| compound | space group | system | theory | remark | energy per atom referenced to the C2-ordered phase with 67% unlike pairs [meV per atom] |
|---|---|---|---|---|---|
| SeS2 | C2 | C2 order with 33% unlike pairs | HSEsol | doubtful: it includes the strain energy of another functional's geometry | -12.06 |